## MgZnO2 (Pmc21) with 6.25% of the Zn sites occupied by Ce (1.3×10²¹ cm⁻³), ordered alloy, periodic array of neutral dopants, at the undoped r2SCAN lattice, no spin-orbit coupling
LAK on r2SCAN geometries results
remark: not checked against measurements
mean energy of the third-lowest majority-spin Ce f level in the conduction band (above the valence band edge): 5.54 eV
bottom of the third-lowest majority-spin Ce f level in the conduction band (above the valence band edge): 5.37 eV
top of the third-lowest majority-spin Ce f level in the conduction band (above the valence band edge): 5.79 eV
filling of the third-lowest majority-spin Ce f level in the conduction band: 0.0 %
share on Ce of the third-lowest majority-spin Ce f level in the conduction band: 86 %